DFT results

InGaZnO₄ (amorphous, low density, 4.75 g/cm³), In atom (with a share of the trapped electrons; neighbours O at 2.10, 2.26, 2.31, 2.42 and 2.53 Å; nearest metal Zn at 2.70 Å; 2.94 Å from the defect) at interstitial H (charge -1; as a hydroxyl; nearest metals Zn at 2.5 Å, In at 2.9 Å, Ga at 3.3 Å, Ga at 3.4 Å and Zn at 3.6 Å) by r2SCAN (remark: such values missed their lab check, which had only other elements; a learned potential made the glass; it may ionize in a larger cell; metals trap two of the electrons, and in HSE06 such forms are almost never as stable as charge +1) → quadrupole coupling C_Q of ¹¹⁵In -341 MHz, field-gradient asymmetry η 0.61
In₂O₃ (amorphous), In atom (bonded to 5 O; 3.51 Å from the defect) at interstitial H (charge -1; as H on metal; nearest metals In at 1.8 Å, In at 2.2 Å, In at 2.8 Å, In at 3.4 Å and In at 3.5 Å) by HSE06 on r2SCAN geometries (remark: such values missed their lab check, which had only other elements; a learned potential made the glass; usually not the lowest form at this charge; the sign means little, as η is near 1) → quadrupole coupling C_Q of ¹¹⁵In 321 MHz
amorphous InGaZnO_x (In/Ga/Zn molar ratio 4/2/3), In atom (bonded to 4 O at 2.04 to 2.12 Å), quenched structure 2, no defects by HSE06 on r2SCAN geometries (remark: such values missed their lab check, which had only other elements; a learned potential made the glass) → quadrupole coupling C_Q of ¹¹⁵In -277 MHz
amorphous InGaZnO_x (In/Ga/Zn molar ratio 5/1/3), In atom (neighbours O at 2.06, 2.13, 2.15, 2.17 and 2.20 Å; nearest metal In at 3.19 Å; 2.5 Å from the defect) at interstitial H (charge +1; as a hydroxyl; nearest metals In at 2.5 Å, In at 2.7 Å, Zn at 2.8 Å, In at 2.9 Å and In at 3.0 Å) by r2SCAN (remark: such values missed their lab check, which had only other elements; a learned potential made the glass) → quadrupole coupling C_Q of ¹¹⁵In 190 MHz, field-gradient asymmetry η 0.77
amorphous InGaZnO_x (In/Ga/Zn molar ratio 2/1/1), In atom (with a share of the trapped electrons; neighbours O at 2.15, 2.18, 2.19, 2.22 and 2.33 Å; nearest metal Ga at 3.06 Å; 2.11 Å from the defect) at an O vacancy (charge 0; the missing O was bonded to 2 In and 2 Zn; nearest metals Zn at 1.6 Å, Zn at 1.9 Å, In at 2.1 Å, In at 2.5 Å and Ga at 3.4 Å) by HSE06 on r2SCAN geometries (remark: such values missed their lab check, which had only other elements; a learned potential made the glass; the sign means little, as η is near 1) → quadrupole coupling C_Q of ¹¹⁵In 189 MHz, field-gradient asymmetry η 0.94
amorphous InGaZnO_x (In/Ga/Zn molar ratio 3/1/2), In atom (bonded to 6 O; 3.56 Å from the defect) at an O vacancy (charge 0; the missing O was bonded to 3 In and 1 Zn; nearest metals Zn at 1.5 Å, In at 2.0 Å, In at 2.4 Å, In at 2.7 Å and In at 3.4 Å) by r2SCAN (remark: such values missed their lab check, which had only other elements; a learned potential made the glass; includes a lasting rearrangement of the glass) → quadrupole coupling C_Q of ¹¹⁵In -90 MHz, field-gradient asymmetry η 0.54
amorphous InZnO_x (In/Zn = 2/1), In atom (bonded to 5 O; to 6 O without the defect; 3.35 Å from the defect) at interstitial H (charge -1; as a hydroxyl; nearest metals In at 2.5 Å, In at 2.8 Å, In at 2.8 Å, In at 3.1 Å and In at 3.4 Å) by LAK on r2SCAN geometries (remark: such values missed their lab check, which had only other elements; a learned potential made the glass; metals trap two of the electrons, and in HSE06 such forms are almost never as stable as charge +1; includes a lasting rearrangement of the glass) → quadrupole coupling C_Q of ¹¹⁵In 225 MHz
amorphous InGaO_x (In/Ga = 1/1), In atom (neighbours O at 2.09, 2.14, 2.14, 2.19 and 2.28 Å; nearest metal In at 3.03 Å; 3.03 Å from the defect) at interstitial H (charge +1; as a hydroxyl; nearest metals In at 2.6 Å, In at 2.7 Å, In at 2.7 Å, In at 3.0 Å and Ga at 3.0 Å) by HSE06 on r2SCAN geometries (remark: such values missed their lab check, which had only other elements; a learned potential made the glass; includes a lasting rearrangement of the glass) → quadrupole coupling C_Q of ¹¹⁵In 273 MHz, field-gradient asymmetry η 0.58